Computed values

We ran DFT-r2SCAN on Sn substituting for Sb (next to 3 B and 1 Ga) in GaBSb2 (R3m) (1 in 14) and found that its D(E) averaged from about 0.4 eV below to about 0.4 eV above E_F is 0.099 states/eV per atom.
We ran DFT-PBEsol on the (001) surface of Co2GeSi (P21) (13.5 Å film) and found that its E_vac − E_F is 4.58 eV.